When CaAgRuF6 (P42nm) is calculated with r2SCAN, the density of states effective mass for electrons is 30 m₀, the N_C (300 K) is 4.1e+21 cm⁻³, the energy offset of the next same-spin conduction band is 0.00 eV, the exchange splitting between the conduction band minima of the two spin channels is 1.22 eV, the hole mass is 18 m₀ and the hole density-of-states effective mass is 13 m₀.
We ran r2SCAN on BaNi2Bi2 (C2/m) and found that its Ni quadrupolar coupling magnitude is 6.25 MHz, its highest NQR transition frequency for Ni is 3.58 MHz, its zz component of the Bi electric-field-gradient tensor in its principal axis system is 55.4 ×10²¹ V/m², its asymmetry parameter of the electric field gradient at Bi is 0.40, its Bi quadrupolar coupling magnitude is 566 MHz and its highest NQR transition frequency for Bi is 93.1 MHz.
We ran r2SCAN+U on PbMnF4 (C2/c) and found that its Mn spin moment magnitude (with SOC) is 4.24 μB.
We ran r2SCAN on LaRuGe (I4/mmm) and found that its PDOS(E_F) of lanthanum 5d orbitals per eV per atom of La is 0.25, its PDOS(E_F) of lanthanum 4f orbitals per eV per atom of La is 0.025, its PDOS(E_F) of ruthenium 4d orbitals per eV per atom of Ru is 0.19, its PDOS(E_F) of germanium 4s orbitals per eV per atom of Ge is 0.021 and its PDOS(E_F) of germanium 4p orbitals per eV per atom of Ge is 0.27.
When BaIr2BP (I4mm) is calculated with r2SCAN, the calculated energy gap is 0.00 eV.
When Sc2AuIn (Fm-3m) is calculated with r2SCAN, the average net Bader charge per Sc atom is 1.54 e, the average net Bader charge per Au atom is -1.86 e and the average net Bader charge per In atom is -1.22 e.
We ran r2SCAN on K3Si(NO3)F6 (P63/mmc) and found that its bulk elastic modulus is 26 GPa.
When C14H15ClN2O (P-1) is calculated with r2SCAN+rVV10, the nitrogen 2p occupation number per atom is 3.8, the centre of gravity of the occupied N 2p states with respect to the top of the valence band is -6.21 eV, the chlorine 3p occupation number per atom is 5.7 and the centre of gravity of the occupied Cl 3p states with respect to the top of the valence band is -1.21 eV.
When C12H12Cl4N2O4 (C2/c) is calculated with r2SCAN+rVV10, the mean atoms-in-molecules (AIM) basin volume for C is 7.4 Å³, the mean atoms-in-molecules (AIM) basin volume for H is 5.9 Å³, the mean atoms-in-molecules (AIM) basin volume for O is 15.6 Å³, the mean atoms-in-molecules (AIM) basin volume for N is 10.7 Å³ and the mean atoms-in-molecules (AIM) basin volume for Cl is 28.4 Å³.
When La2GdMg3Ir2Pd (Amm2) is calculated with r2SCAN, the PDOS(E_F) of lanthanum 5d orbitals per eV per atom of La is 0.91, the PDOS(E_F) of lanthanum 4f orbitals per eV per atom of La is 0.094, the PDOS(E_F) of gadolinium 5d orbitals per eV per atom of Gd is 0.86, the PDOS(E_F) of gadolinium 4f orbitals per eV per atom of Gd is 0.037, the PDOS(E_F) of iridium 5d orbitals per eV per atom of Ir is 0.31 and the PDOS(E_F) of palladium 4d orbitals per eV per atom of Pd is 0.10.
When AuSn3Se4 (I4/mmm) is calculated with r2SCAN+rVV10, the average net Bader charge per Au atom is 0.09 e, the average net Bader charge per Sn atom is 0.96 e and the average net Bader charge per Se atom is -0.74 e.
We ran r2SCAN on PbPdP2O7 (Pnma) and found that its average volume per atom is 13.6 Å³/atom.
We ran r2SCAN on Ti5Mn4Pt (P4/mmm) and found that its distance between the nearest titanium and manganese atoms is 2.53 Å and its distance between the nearest titanium and platinum atoms is 2.72 Å.
When Rb2LiInF6 (Fm-3m) is calculated with r2SCAN, the mean atoms-in-molecules (AIM) basin volume for Rb is 22.6 Å³, the mean atoms-in-molecules (AIM) basin volume for Li is 3.3 Å³, the mean atoms-in-molecules (AIM) basin volume for In is 10.8 Å³ and the mean atoms-in-molecules (AIM) basin volume for F is 14.7 Å³.
When Nb2InC MAX phase (P63/mmc) is calculated with r2SCAN, the PDOS(E_F) of niobium 4d orbitals per eV per atom of Nb is 0.72, the PDOS(E_F) of indium 5s orbitals per eV per atom of In is 0.004, the PDOS(E_F) of indium 5p orbitals per eV per atom of In is 0.14 and the PDOS(E_F) of carbon 2p orbitals per eV per atom of C is 0.066.
When BaRhCu2 (R3m) is calculated with r2SCAN, the ω_p is 4.33 eV, the root-mean-square Fermi velocity is 5.97 ×10⁵ m/s, the electrical resistivity times electron MFP is 15.9 ×10⁻¹⁶ Ω m², the smallest principal plasma frequency is 2.33 eV, the maximum plasma frequency is 5.05 eV and the product of resistivity and electron mean free path along the most favourable axis is 11.6 ×10⁻¹⁶ Ω m².
When Rb2PtBr4 (I4/mmm) is calculated with r2SCAN+rVV10 shifted to the HSE06 gap, the zero-frequency electronic refractive index is 1.79, the clamped-ion dielectric permittivity ε(∞) is 3.21, the index of refraction n for 589 nm light is 1.84, the birefringence Δn at long wavelengths is 0.207, the optical birefringence at 589 nm is 0.237 and the ν_d is 25.
We ran r2SCAN on SrIrPdGaSn (P4/nmm) and found that its colour parameter L* is 80, its a* value is -1, its CIE b* is 9 and its C* value in CIELAB color space is 9.
We ran r2SCAN on V2CrCo3 (Cmmm) and found that its distance between the nearest vanadium and cobalt atoms is 2.45 Å and its distance between the nearest chromium and cobalt atoms is 2.50 Å.
We ran r2SCAN+rVV10 on C11H7NO6 (P-1) and found that its average volume per atom is 9.8 Å³/atom.
We ran r2SCAN on UOTe (P4/nmm) and found that its PDOS(E_F) of uranium 6d orbitals per eV per atom of U is 0.057, its PDOS(E_F) of uranium 5f orbitals per eV per atom of U is 0.33, its PDOS(E_F) of oxygen 2p orbitals per eV per atom of O is 0.026, its PDOS(E_F) of tellurium 5s orbitals per eV per atom of Te is 0.013 and its PDOS(E_F) of tellurium 5p orbitals per eV per atom of Te is 0.25.
We ran r2SCAN+U on Mn2PaNbO8 (P1) and found that its distance between the nearest manganese and oxygen atoms is 1.83 Å, its distance between the nearest niobium and oxygen atoms is 1.93 Å and its distance between the nearest protactinium and oxygen atoms is 2.21 Å.
When C5H14AsNO4 (P21) is calculated with HSE06, the calculated minimum direct band gap is 6.64 eV and the calculated band gap including spin-orbit coupling is 6.64 eV.
When RbY(SeO3)2 (Pnma) is calculated with r2SCAN, the electron mass parallel to the b-axis is 2.3 m₀, the electron m* (∥ c) is 4.7 m₀ and the electron effective mass along a is 8.0 m₀.
We ran r2SCAN+rVV10 on Cs2Bi2US6 (C2/m) and found that its separation of the two highest valence bands in the VBM spin channel is 0.00 eV.
We ran r2SCAN on Ba4GeBi (C2/c) and found that its ΔH_f is -0.77 eV atom⁻¹.
We ran r2SCAN+rVV10 on Sb17S27 (P1) and found that its mean atoms-in-molecules (AIM) basin volume for Sb is 21.4 Å³ and its mean atoms-in-molecules (AIM) basin volume for S is 27.7 Å³.
We ran r2SCAN+U on YbMnSi2O7 (C2) and found that its net magnetization is 0.46 T and its P(E_F) is -32 %.
When ZrFeAl (Imma) is calculated with r2SCAN, the ε_2^inter(0.5 eV) is 51, the ε_2^inter(0.75 eV) is 47, the ε_2^inter(1 eV) is 38, the ε_2^inter(1.25 eV) is 30, the ε_2^inter(1.5 eV) is 25 and the ε_2^inter(2 eV) is 20.
When Rb3NaIr2O9 (P63/mmc) is calculated with r2SCAN, the mean atoms-in-molecules (AIM) basin volume for Rb is 23.8 Å³, the mean atoms-in-molecules (AIM) basin volume for Na is 8.0 Å³, the mean atoms-in-molecules (AIM) basin volume for Ir is 10.3 Å³ and the mean atoms-in-molecules (AIM) basin volume for O is 14.9 Å³.
When NaCr2PaO8 (I-4m2) is calculated with r2SCAN, the chromium 3d occupation number per atom is 3.9, the centre of gravity of the occupied Cr 3d states with respect to the top of the valence band is -4.90 eV, the protactinium 6d occupation number per atom is 1.6, the centre of gravity of the occupied Pa 6d states with respect to the top of the valence band is -4.90 eV, the protactinium 5f occupation number per atom is 1.5 and the centre of gravity of the occupied Pa 5f states with respect to the top of the valence band is -3.46 eV.
When Ba2Au3Ga4Sn (P-4m2) is calculated with r2SCAN, the unscreened plasma energy of the conduction electrons is 4.28 eV, the lowest principal unscreened plasma frequency is 2.91 eV, the lowest plasmon frequency is 11.42 eV, the localized surface plasmon resonance quality factor −ε_1/ε_2 at 633 nm is 0.30, the total solar absorptance of an opaque surface is 38 % and the light transmittance τ_v of a 10 nm layer is 28 %.